- thermal ALD of Rh on Rh(111) from Rh(EtCp)(chd), then chd, doses: 10 Pa for 2 s then 100 Pa for 10 s, with 5 s purges, chd: 1,3-cyclohexadiene: a mean-field microkinetic model on r²SCAN+rVV10//rev-vdW-DF2 (worse than guessing on published processes) (remark: this model missed its lab check; the model has no sink for the precursor's carbon, so any that stays limits growth; the slab's lower magnetic state isn't used; no growth of Rh, with solid C favoured; that may be false, as this functional puts deposition too far uphill) net growth per cycle of rhodium at a deposition temperature of 300 °C 0.00 atoms/nm²